Task: estimate the r2SCAN result for a dilute Mn dopant in MoW (Fd-3m) (remark: it replaces Mo).
Answer: heat of solution at saturation 0.41 eV, change of volume -1.9 Å³ per solute atom and solute moment 3.3 μB

Q: What does r2SCAN give for the (111) Al7Sr8 surface (P213) (terminated by 3 Al over 3 Sr and, on the other side, terminated by 3 Al over 3 Al and 3 Sr)?
A: The mean surface energy is 0.66 J/m² and the mean tensile surface stress averaged over directions is 0.1 N/m.